First-principles data

* Ti2Ir2Co2ZnGa (P-4m2), Mg substituting for Ti (site 2 of 2), 1 in 8: DFT (PBEsol) N(E) within ~0.4 eV of EF 0.484 states/eV per atom, DOS spin polarization near EF 18.33 %, total spin moment ms of the cell 1.844 μ_B, largest local spin magnetic moment μ_spin 0.279 μ_B